First-principles data

PBEsol gives orthorhombic Ag5 I2 P1 S4 (space group Amm2) (ε_biax = +1% in the (001) plane) (remark: without LO-TO splitting) a highest optical phonon frequency at Γ of 490 1/cm.
vdW-DF-cx predicts that orthorhombic Ag1 Al1 S1 Se1 (space group I2_12_12_1) has a harmonic average of the effective mass of holes over crystal directions of 0.999 m_e.
LDA predicts that ZnSiN2 (space group P-6m2) has a wavenumber of the lowest-lying optical phonon at the Brillouin zone centre (negative if imaginary) of -220.8 1/cm.
PBE gives monoclinic Cd5 S1 Se5 Zn1 (space group Cm) a volume per atom of 28.1 A^3/atom.
PBE predicts that rhombohedral Ge2 N4 Sn1 (space group R3m) (ε_biax = +2.4% in the (0001) plane) has a total energy per atom referenced to zero strain of 16.97 meV/atom and a direction-averaged in-plane stress σip (positive for tension) of 9.802 GPa.
PET-MAD-S 1.6 (machine-learned potential) gives half-Heusler CaAuBi a heat of formation of -0.81 eV/atom.
SevenNet-l3i5 (machine-learned potential) gives tetragonal Cs2 Ge1 I6 Sn1 (space group P4/m) an elastic constant C44 of 5.55 GPa.
GW (G₀W₀@PBE) predicts that orthorhombic Ge1 Hf1 O4 (space group Cmmm) has a calculated minimum direct energy gap of 3.369 eV.
LDA predicts that trigonal S4 Se3 Sn4 Te1 (space group P3m1) (remark: doubtful: it includes the strain energy of another functional's geometry) has a heat of formation of -0.35 eV/atom.
PBE+D3(BJ) gives MoSSe (space group P3m1) (-0.5% biaxial strain in the (0001) plane) a total energy per atom referenced to zero strain of 0.831 meV/atom and a direction-averaged in-plane stress σip (positive for tension) of -1.279 GPa.
r²SCAN gives orthorhombic cadmium chloride (CdCl2) (space group Pbcn) a heat of formation of -1.32 eV/atom. Measurements on CdCl2 (R-3m) find a formation enthalpy of -389 kJ/mol, or -1.344 eV/atom (298 K).
PBE gives BaPb7Zn4S12 (space group Pm) a heat of formation of -0.70 eV/atom.
HSE06 predicts that trigonal Mo2 S1 Se1 Te2 (space group P3m1) has a calculated minimum direct energy gap of 1.534 eV.
LDA predicts that simple cubic antimony (remark: doubtful) has a density of states within about 0.2 eV of the Fermi energy of 0.470 states/eV per atom.
rVV10 predicts that β-magnesium chloride (space group P-3m1) (ε_biax = +1.5% in the (0001) plane) has a wavenumber of the lowest-lying optical phonon at the Brillouin zone centre (negative if imaginary) of 152.5 1/cm.
HSE06 gives trigonal Re1 Se2 Te2 W1 (space group P3m1) a calculated bandgap of 0.00 eV.
PBEsol gives In3P2Sb (space group Imm2) a volume per atom of 28.2 A^3/atom.
EAM (force field) gives orthorhombic Fe1 Ni1 Pd1 Pt1 (space group Pmm2) a wavenumber of the lowest-lying optical phonon at the Brillouin zone centre (negative if imaginary) of 67.84 1/cm.
PBEsol gives monoclinic Al1 Co6 Ir2 Ta3 (space group Cm) (at p = 6 GPa) a calculated bandgap of 0.00 eV.
TPSS gives trigonal Ag1 F2 Na1 (space group P3m1) a calculated minimum direct energy gap of 1.093 eV.
PET-OMat-S (machine-learned potential) predicts that InGa3Sb4 (space group P3m1) (-3% biaxial strain in the (0001) plane) has a volume per atom of 30.3 A^3/atom.
LAK predicts that rhombohedral Li1 O2 Ti1 (space group R3m) (remark: doubtful: it includes the strain energy of another functional's geometry) has a heat of formation of -2.79 eV/atom.
PBEsol gives PbGeCSi (space group Pm) a heat of formation of 0.57 eV/atom.
PBEsol predicts that trigonal Hf1 N3 Ti1 Zr1 (space group P3m1) (ε_biax = +1.5% in the (0001) plane) has a strain along the (0001) plane normal of -1.222 %.